Calculated properties

PBEsol on rescaled r²SCAN geometries run on Nb4N3 (I4/mmm) finished: energy of formation = -1.19 eV/atom
RPBE on r²SCAN geometries run on AuAl2 (purple plague) (Fm-3m) finished: energy of formation = -0.42 eV/atom; vs observed: formation enthalpy -30.2 kcal/mol, or -0.437 eV/atom (298 K)